| Crystal | System | Method | Remark | Average ΔE of reaction per molecule [eV] |
|---|---|---|---|---|
| hydroxylated monoclinic HfO2(-111), with 2.3 terminal OH and 2.3 bridging OH per nm² | full inhibitor layer of butanethiol (bound by BuSH + OH* → C4H9S* + H2O), 1.31 nm² cell, 3.8 molecules per nm² | rev-vdW-DF2//r²SCAN+rVV10 | r2SCAN+rVV10 missed its lab check on layers' densities and losses; the full layer is unfavourable at 200 °C and 100 Pa | -0.13 |